| compound | symmetry | case | functional | computed bandgap [eV] |
|---|---|---|---|---|
| YScIr(001) surface | Pnma, No. 62 | 12.8 Å slab | DFT-HSE06 | 0.00 |